Sn2Ge3Si3 (space group Cm) by PET-MAD-S 1.6 (machine-learned potential) → lowest optical phonon at the zone centre (negative if imaginary) 58.78 cm⁻¹
Pb2HfTiO6 (space group P4mm) by MACE-MPA-0 (machine-learned potential) → lowest optical phonon at the zone centre (negative if imaginary) -93.03 cm⁻¹
InAuO (space group P4222) by MACE-MPA-0 (machine-learned potential) → lowest optical phonon at the zone centre (negative if imaginary) -51.36 cm⁻¹
TiNb2Mo3Co7 (space group R3m) by MACE-MPA-0 (machine-learned potential) → lowest optical phonon at the zone centre (negative if imaginary) 75.44 cm⁻¹
VW4C5 (space group P-6m2) by MACE-MPA-0 (machine-learned potential) → lowest optical phonon at the zone centre (negative if imaginary) 79.60 cm⁻¹
CdZn3S4 (space group Amm2) by SevenNet-l3i5 (machine-learned potential) → lowest optical phonon at the zone centre (negative if imaginary) 31.70 cm⁻¹
B4N3P (space group P-6m2) by GFN1-xTB (tight binding) (remark: doubtful: it relaxed to a cell whose proportions differ from the given one's by over 8%) → lowest optical phonon at the zone centre (negative if imaginary) -738.0 cm⁻¹
Pd2In7Sn3 (space group P3m1) by PET-OMat-S (machine-learned potential) → lowest optical phonon at the zone centre (negative if imaginary) 24.17 cm⁻¹